Computed values

- S3Se2TeZn6 [Cm, No. 8], Cl_{S} (site 2 of 3), sublattice concentration 1/9: r²SCAN lattice parameter a 14.81 Å, lattice constant b 4.001 Å, c-axis lattice parameter 9.471 Å, avg. dopant–NN distance (4 neighbors) 2.624 Å, volume change per atom 2.162 %
- GaMoNbTi [P4mm, No. 99]: HSE12 average DOS within approximately ±0.4 eV of the Fermi level 0.278 states/eV per atom
- MoS2Te2W [R3m, No. 160], Bi_{Mo}, sublattice concentration 1/4: r²SCAN (remark: doubtful: the moment doesn't fit the electron count, so bands are partly filled on this k-mesh) total magnetic moment per cell 0.557 Bohr magnetons, highest spin moment of any atom 0.085 Bohr magnetons
- CdHgTe2 [I-42d, No. 122], Pb_{Cd}, sublattice concentration 1/8: PBEsol0 (remark: doubtful: the step to a band edge, which was taken from another method's bands, may not hold here) theoretical maximum gap around the Fermi energy 0.927 eV, theoretical energy separation between the highest filled and lowest empty states 0.927 eV
- Hf2Nb2S10Zr [P3m1, No. 156]: r²SCAN average DOS within approximately ±0.4 eV of the Fermi level 0.304 states/eV per atom
- chalcopyrite GaAlAs2 [I-42d]: PET-OMat-S+D3(BJ) (machine-learned potential) ΔE_f -0.35 eV per atom
- Ge6Ta2Ti, (001)-oriented film, ~14 Å slab cut parallel to the {0001} planes of the hexagonal parent structure: GGA-PBEsol workfunction 4.33 eV
- cubic Laves phase Cr2Ti, Cu_{Cr}, sublattice concentration 1/16: GGA-PBEsol substitutional energy 0.96 eV
- CdPb3SeTe3 [Pmmm, No. 47]: r²SCAN lattice parameter a 4.466 Å, lattice constant b 6.392 Å, c-axis lattice parameter 8.913 Å
- HInO2 [P2_13, No. 198], Vac_{H}^{×}, 64-atom supercell, referenced to the pure elements: DFT-LDA (remark: doubtful: it includes the strain energy of another functional's geometry) energy of formation 3.13 eV
- ruthenium monosulfide [P4/nmm, No. 129]: r²SCAN+rVV10+SOC theoretical band-gap energy 0.00 eV
- MgZn3Se3Te [R3m], (11-20) surface, 10.3 Å film: PET-MAD-S 1.6 (machine-learned potential) specific surface energy 0.40 J/m^2